r²SCAN with HSE06 band edges run on Dion–Jacobson CsBa2Ta3O10, oxygen interstitial (O(i)) finished: unpaired electrons (charge +2) = 2, unpaired electrons (charge +1) = 1, unpaired electrons (charge 0) = 0.00, unpaired electrons (charge -2) = 0.00
r²SCAN+rVV10 with HSE06 band edges run on Au1 P1 S4 [P-1, no. 2], bromine at the sulfur position (Br(S)), 2i Wyckoff site with reduced coordinates (0.33, 0.97, 0.83) finished: unpaired electrons (charge +1) = 0.00, unpaired electrons (charge 0) = 1, unpaired electrons (charge -1) = 0.00
r²SCAN+rVV10 with HSE06 band edges run on As1 I6 Mg1 Rb1 [P312, no. 149], germanium at the arsenic position (Ge(As)) finished: unpaired electrons (charge +1) = 0.00, unpaired electrons (charge 0) = 1, unpaired electrons (charge -1) = 0.00
r²SCAN with HSE06 band edges run on Ge1 O8 Y4 [Pnma, no. 62], nitrogen at the oxygen position (N(O)), 4c position, (x, y, z) = (0.4, 0.25, 0.31) finished: unpaired electrons (charge +3) = 0.00, unpaired electrons (charge +2) = 1, unpaired electrons (charge +1) = 0.00, unpaired electrons (charge 0) = 1, unpaired electrons (charge -1) = 0.00
r²SCAN with HSE06 band edges run on CsNO2 [P3121], F on O's site (remark: further charges may be stable) finished: unpaired electrons (charge +1) = 0.00, unpaired electrons (charge 0) = 1
r²SCAN with HSE06 band edges run on Cu1 Hg2 In1 S4 [Pmn2_1, no. 31], copper antisite on the indium site (Cu(In)) (remark: further charges may be stable) finished: unpaired electrons (charge -1) = 1
r²SCAN with HSE06 band edges run on N2 O1 Zr2 [P1, no. 1], nitrogen antisite on the oxygen site (N(O)), on the 1a site, fractional coordinates 0.29, 0.3, 0.82 (remark: further charges may be stable) finished: unpaired electrons (charge 0) = 1, unpaired electrons (charge -1) = 0.00
r²SCAN with HSE06 band edges run on zinc-blende GaAs [F-43m], Ce on Ga's site finished: unpaired electrons (charge +1) = 0.00, unpaired electrons (charge 0) = 1
r²SCAN with HSE06 band edges run on Li5TlO4 [P42/nmc], Cl on O's site, site 8g at 0.25 0.64 0.02 (remark: further charges may be stable) finished: unpaired electrons (charge +1) = 0.00, unpaired electrons (charge 0) = 1
r²SCAN with HSE06 band edges run on B2 In1 O6 Sc1 [R-3, no. 148], zirconium at the scandium position (Zr(Sc)) (remark: further charges may be stable) finished: unpaired electrons (charge +1) = 0.00, unpaired electrons (charge 0) = 1
r²SCAN with HSE06 band edges run on La2SiO5 [P21/c], interstitial O finished: unpaired electrons (charge +2) = 0.00, unpaired electrons (charge +1) = 1, unpaired electrons (charge 0) = 0.00, unpaired electrons (charge -2) = 0.00
r²SCAN with HSE06 band edges run on calcite-type ScBO3, carbon at the oxygen position (C(O)) finished: unpaired electrons (charge -2) = 0.00
r²SCAN with HSE06 band edges run on zinc-blende GaN, nitrogen antisite on the gallium site (N(Ga)) finished: unpaired electrons (charge +2) = 0.00, unpaired electrons (charge +1) = 1, unpaired electrons (charge 0) = 0.00, unpaired electrons (charge -1) = 1
r²SCAN+rVV10 with HSE06 band edges run on Mo1 O6 Te1 Zn1 [P2_12_12, no. 18], oxygen interstitial (O(i)) finished: unpaired electrons (charge +2) = 0.00, unpaired electrons (charge +1) = 1, unpaired electrons (charge 0) = 0.00, unpaired electrons (charge -2) = 0.00
r²SCAN+rVV10 with HSE06 band edges run on Sr2Si2Se5 [P21/c], Sb on Se's site, site 4e at 0.09 0.08 0.94 finished: unpaired electrons (charge +1) = 0.00, unpaired electrons (charge 0) = 1, unpaired electrons (charge -1) = 0.00
r²SCAN with HSE06 band edges run on B-Ta2O5 [C2/c], Ir on Ta's site finished: unpaired electrons (charge +4) = 0.00, unpaired electrons (charge +3) = 1, unpaired electrons (charge +2) = 2, unpaired electrons (charge +1) = 3, unpaired electrons (charge 0) = 2, unpaired electrons (charge -1) = 1